First-principles data

According to DFT-r2SCAN, tetragonal Mn3V2 [I4/mmm] has a log-log slope of magnetic moment versus volume of 1.11 and a bulk modulus of elasticity of 95.5 GPa. At the DFT-r2SCAN level, orthorhombic Ni2Nb2GeSi [Pmc21] shows a Bader volume averaged over Nb sites of 14.0 Å3, a Bader volume averaged over Ni sites of 12.5 Å3, a Bader volume averaged over Ge sites of 15.6 Å3 and a Bader volume averaged over Si sites of 13.9 Å3. According to r2SCAN+U, rubidium iron feldspar (FeRbSi3O8) has a number of electrons in occupied 2p states per O atom of 5.2 and a DOS-weighted average of E − E_VBM over occupied O 2p states of -2.72 eV. At the DFT-r2SCAN level, orthorhombic Nb14ZrHf [Cmmm] shows an EFG Vzz (Hf) of 4.34 ×10²¹ V/m², an EFG asymmetry (Hf) of 0.15, a magnitude of e²qQ/h at the Hf site of 354 MHz, a highest NQR transition frequency for Hf of 75.7 MHz, an EFG Vzz (Zr) of 1.26 ×10²¹ V/m² and an EFG asymmetry (Zr) of 0.07. According to r2SCAN+rVV10, trigonal Mg2BaCl6 [P-31m] has a volume of 27 Å³/atom. According to r2SCAN+rVV10, monoclinic CeK2Br4Cl2 [C2/m] has a formation energy per atom of -2.0 eV atom⁻¹. According to DFT-r2SCAN, orthorhombic RhCa2NaO4 [Cmmm] has a mh* along b of 1.7 m₀, a hole effective mass along c of 1.8 m₀ and a hole effective mass along [100] of 3.5 m₀. At the DFT-r2SCAN level, monoclinic CsH5P2O8 [P21/c] shows a hole effective mass along c of 19 m₀ and a mh* along b of 24 m₀. At the DFT-r2SCAN level, tetragonal Ga2InBa5 [I4/mcm] shows an average QTAIM charge of Ba of 1.01 e, an average QTAIM charge of In of -2.19 e and an average QTAIM charge of Ga of -1.43 e. According to DFT-r2SCAN, SrLaMg2 [Fm-3m] has an Im ε_inter at ħω = 0.5 eV of 53, an Im ε_inter at ħω = 0.75 eV of 44, an Im ε_inter at ħω = 1 eV of 22, an Im ε_inter at ħω = 1.25 eV of 15, an Im ε_inter at ħω = 1.5 eV of 22 and an Im ε_inter at ħω = 2 eV of 13. At the r2SCAN+rVV10 level, cubic AlAc4Te3 [Pm-3m] shows a N(EF) including spin-orbit coupling of 0.28 per eV per atom. According to r2SCAN+rVV10, C2H4CdCl2N4 [P21/c] has a hydrostatic pressure coefficient of the energy gap of 24.0 meV/GPa, a calculated V(dE_g/dV) of -0.57 eV and a bulk modulus of elasticity of 23.7 GPa. According to r2SCAN+rVV10, tetragonal Au5Sb4 [I4/m] has an EFG Vzz (Sb) of -16.4 ×10²¹ V/m², an EFG asymmetry (Sb) of 0.42, a magnitude of e²qQ/h at the Sb site of 215 MHz and a highest NQR transition frequency for Sb of 62.5 MHz. According to DFT-r2SCAN, La6Co2Sb [Immm] has an average QTAIM charge of La of 0.79 e, an average QTAIM charge of Co of -1.49 e and an average QTAIM charge of Sb of -1.76 e. At the DFT-r2SCAN level, tetragonal BeZnGe2N4 [I-4] shows an electron mass m* in the basal (ab) plane of 0.27 m₀ and a c-axis electron effective mass of 0.28 m₀. According to DFT-r2SCAN, orthorhombic WNb5 [Cmmm] has a number of electrons in occupied 4d states per Nb atom of 4.2, an occupied Nb 4d band centre relative to EF of -1.74 eV, a number of electrons in occupied 5d states per W atom of 4.9 and an occupied W 5d band centre relative to EF of -1.92 eV.